Calculated properties

A complex of a calcium-on-gallium substitution and an indium-on-gallium substitution in beta-Ga₂O₃ (C2/m) (charge 0, spin 1/2, on the Ga site with 6 O at a mean 2.00 Å and the Ga site with 6 O at a mean 2.00 Å, about C1 symmetry, nucleus: Ga with 6 O at 1.93 to 2.06 Å, 2.06 Å from the atom with the most spin) was studied in DFT-HSE06 (remark: the isotropic part lacks core polarization), where its isotropic hf interaction constant a of ⁶⁹Ga equals -44.6 MHz and its anisotropic part (A∥ − a_iso)/2 of the ⁶⁹Ga hyperfine interaction equals -0.51 MHz.

Cd on Ga's site next to Zn on Ga's site in wurtzite GaN (P63mc) (charge 0, spin 1, about C1 symmetry, nucleus: Ga with 4 N at 1.93 to 1.95 Å, 1.93 Å from the atom with the most spin, mean of 2 alike) was studied in DD-PBE0 on HSE06 geometries (remark: the isotropic part lacks core polarization), where its isotropic hf interaction constant a of ⁶⁹Ga equals -42.4 MHz and its anisotropic part (A∥ − a_iso)/2 of the ⁶⁹Ga hyperfine interaction equals -0.82 MHz.

A complex of a tellurium-on-phosphorus substitution and a hydrogen interstitial defect in 3C-GaP (charge +1, spin 1/2, about Cs symmetry, nucleus: Ga with 3 P at 2.32 to 2.36 Å, 1 H at 2.61 Å and 1 Te at 2.66 Å, 3.69 Å from the atom with the most spin) was studied in r2SCAN on HSE06 geometries (remark: this charge is never the stable one; the isotropic part lacks core polarization; in a test radical the isotropic part was over 25% off the all-electron value), where its isotropic hf interaction constant a of ⁶⁹Ga equals 320 MHz and its anisotropic part (A∥ − a_iso)/2 of the ⁶⁹Ga hyperfine interaction equals 11.2 MHz.

A complex of a nitrogen-on-arsenic substitution and a tin-on-gallium substitution in zincblende AsGa (F-43m) (charge 0, spin 1/2, about C3v symmetry, nucleus: Ga with 4 As at 2.45 to 2.46 Å, 6.47 Å from the atom with the most spin, mean of 3 alike) was studied in PBEsol on HSE06 geometries (remark: a mean over unlike nuclei or directions; the isotropic part lacks core polarization), where its isotropic hf interaction constant a of ⁶⁹Ga equals 78.1 MHz and its anisotropic part (A∥ − a_iso)/2 of the ⁶⁹Ga hyperfine interaction equals 3.57 MHz.